| crystal | symmetry | method | remark | result |
|---|---|---|---|---|
| P63mc MoN(10-11) on R-3m MoB2(10-14) | - | r2SCAN+rVV10 | - | ideal work of separation 3.74 J/m^2; minimum interfacial distance 2.09 Å; interfacial contact potential -0.909 eV |
| face-centered cubic silver(111)/NaCl-type holmium nitride (100) junction | - | r2SCAN+rVV10 | - | minimum interfacial distance 2.47 Å; potential step due to the interface dipole 1.56 eV |
| P63/mmc MoS2(0001) on Immm RbO(011), fit 2 | - | r2SCAN+rVV10 | - | ideal work of separation 0.379 J/m^2; minimum interfacial distance 3.30 Å; potential step due to the interface dipole 2.78 eV |
| P4/nmm PrOCl(001) on Pn-3m SiC2N4(100) | - | r2SCAN+rVV10 with HSE06 band edges | 4f levels left out | valence band offset E_v(PrOCl) − E_v(SiC₂N₄) -0.649 eV; conduction band offset E_c(PrOCl) − E_c(SiC₂N₄) -0.320 eV |
| β-ZrMo₂O₈(201̄)/hexagonal lead iodide (0001) junction | - | r2SCAN+rVV10 | - | ideal work of separation 0.262 J/m^2; minimum interfacial distance 2.54 Å; potential step due to the interface dipole 0.363 eV |
| 2D heterostructure gallium selenide/tin monosulfide | - | r2SCAN+rVV10 with HSE06 band edges | - | conduction band offset E_c(GaSe) − E_c(SnS) -0.411 eV |
| Y4Ga2O | I4/mmm | DFT-r2SCAN | the crystal is unstable | energy liberated by reaction with solid Al 2.33 eV per Al atom |
| I4/mcm CuAl2(101) on Pnma LaAsTe(001) | - | r2SCAN+rVV10 with HSE06 band edges | this method failed a lab check: a barrier's change between two metals on one substrate | n-type barrier height 0.0764 eV; p-type barrier height 0.379 eV |